Calculated properties

Formula, Space group, Case, Functional, Remark, Result, lab value
TaNb3C2N2, "R-3m, No. 166", +1.6% biaxial strain in the (0001) plane, DFT (PBE), -, lattice strain perpendicular to the (0001) planes -1.372 %, -
Zn4S3O, "Cm, No. 8", +2.4% biaxial strain in the (010) plane, PBE+D3(BJ), -, reciprocal of the direction-averaged inverse hole effective mass 0.354 mₑ; strain energy 8.595 meV per atom; avg. in-plane stress (+ = tension) 3.366 GPa, -
EuCu3Al7, "R-3c, No. 167", -, PBE+U, -, lattice parameter a 7.859 Å; c-axis lattice parameter 20.92 Å, -
Sr2ZrSnO6, "I4/m, No. 87", -, DFT (PBEsol), -, mean atomic volume 13.5 A^3/atom, -
In2Sb2Se3Te3, "Imm2, No. 44", "-3% uniaxial strain along [001], other dimensions held", PET-MAD-S 1.6 (machine-learned potential), -, strain energy 5.270 meV per atom; uniaxial stress σ (positive in tension) -2.081 GPa, -
Ag6CS, "P-6m2, No. 187", on the lattice of Ag6CSe, DFT (PBE), -, mean nearest-neighbor separation 2.492 Å; average distance from the S site to its 5 nearest neighbors 2.658 Å, -
TaSbS5, "Pm, No. 6", -, DFT (PBEsol), doubtful: the gap is so narrow that the bands may be inverted, reciprocal of the direction-averaged inverse hole effective mass 1.641 mₑ, -
elpasolite (K2NaAlF6), -, +1% biaxial strain in the (111) plane, DFT (PBEsol), -, lowest zone-center optical phonon frequency (negative if imaginary) 29.18 cm-1; one-third of the trace of the high-frequency dielectric tensor 2.016; mean long-wavelength refractive index 1.420; birefringence Δn (n_e − n_o) 0.000, "unstrained K2NaAlF6 (elpasolite, Fm-3m): refractive index 1.376 (at 589 nm)"
MgSc2SnO6, "Imm2, No. 44", -, SevenNet-l3i5+D3(BJ) (machine-learned potential), -, mean atomic volume 12.0 A^3/atom, -
Pd4InGe, "P-6m2, No. 187", -, DFT (PBEsol), doubtful: it includes the strain energy of another functional's geometry, enthalpy of formation -0.44 eV atom⁻¹, -
Ge2Ga2O5, "P-3m1, No. 164", -, GW (G0W0@PBE), -, theoretical VBM–CBM gap 1.06 eV, -
Pb2BiNbO6, "P4/mmm, No. 123", at 6 GPa, r2SCAN meta-GGA, -, mean atomic volume 14.6 A^3/atom, -
BiSbSe3, "R3m, No. 160", -, r2SCAN meta-GGA, -, lattice parameter a 4.095 Å; c-axis lattice parameter 28.04 Å; crystallographic density D_x 6.945 g/cm³; mean nearest-neighbor separation 2.837 Å; distance from selenium to the closest atom in its first coordination shell 2.807 Å; longest Se–neighbour distance in the first coordination sphere 3.284 Å, -
AuGa3, "Amm2, No. 38", -, DFT (PBEsol), -, density of states N(E) averaged over approximately E_F ± 0.2 eV 0.354 states/eV per atom; Fermi velocity averaged over the Fermi surface 10.47 10⁵ m/s, -
VSnS4, "P2/m, No. 10", -, PBE+D3(BJ), -, magnetic moment per atom 0.13 Bohr magnetons per atom, -
SnSi2O6, C2, at 8 GPa, PBE0@PBE, -, theoretical E_g (direct) 6.019 eV, -